Calculated properties

compound, symmetry, case, theory, remark, result
rhombohedral As1 Cu1 Ge1 S1, "R3m, rhombohedral", n-type carriers, r2SCAN + SOC, "The undoped crystal's own electrons and holes change the coefficient by 10 μV/K or more up to 10¹⁹ per cm³ at 300 K, up to 10²⁰ at 600 K and up to 10²⁰ at 900 K, and the second set's often at heavier doping and lower temperature too. Those values hang on the overlap, and on giving electrons and holes the same relaxation time. r2SCAN can close a real gap. HSE06 gives these bands a gap of 0.40 eV", highest power factor over relaxation time (300 K) 11 ×10¹⁰ W/(m K² s); highest power factor over relaxation time (600 K) 31 ×10¹⁰ W/(m K² s); highest power factor over relaxation time (900 K) 59 ×10¹⁰ W/(m K² s)
orthorhombic Cu1 S1 Se2 Sr1 Y1, "Cmcm, orthorhombic", valence-band holes, r2SCAN + SOC, -, "highest power factor over relaxation time (with a coefficient of at least 100 microvolt per K, 300 K) 6.6 ×10¹⁰ W/(m K² s)"
SrLa2HfO6, R3, holes, HSE06 + SOC, -, highest power factor over relaxation time (300 K) 21 ×10¹⁰ W/(m K² s); highest power factor over relaxation time (600 K) 27 ×10¹⁰ W/(m K² s); highest power factor over relaxation time (900 K) 27 ×10¹⁰ W/(m K² s)
tetragonal In2 Sn1 Te4, "I-4, tetragonal", n-type carriers, r2SCAN + SOC, "The undoped crystal's own electrons and holes change the coefficient by 10 μV/K or more up to 10¹⁸ per cm³ at 600 K and up to 10¹⁹ at 900 K, and the second set's often at heavier doping and lower temperature too. Those values hang on the gap, and on giving electrons and holes the same relaxation time. r2SCAN usually makes a gap too narrow. HSE06 gives these bands a gap of 0.66 eV", "highest power factor over relaxation time (with a coefficient of at least 100 microvolt per K, 300 K) 2.3 ×10¹⁰ W/(m K² s); highest power factor over relaxation time (with a coefficient of at least 100 microvolt per K, 600 K) 6.9 ×10¹⁰ W/(m K² s)"